Computed values

Compound & Space group & Functional & Remark & ΔH$_{mix}$ relative to Sr$_2$TlTaO$_6$ (Fm$\bar{3}$m) and Ba$_2$TlTaO$_6$ (Fm$\bar{3}$m) [meV per atom] \\
\hline
TaTlSrBaO$_6$ & F$\bar{4}$3m & BEEF-vdW & doubtful: the cell and its end members may not have kept one structure & 2.534 \\